First-principles data

formula; symmetry; functional; electrons per atom (filled shells, Ga 4p); band centre from the Fermi level (filled shells, Ga 4p) [eV]
Sr2IrZn3Ga4; P-4m2; r2SCAN; 2.8; -2.75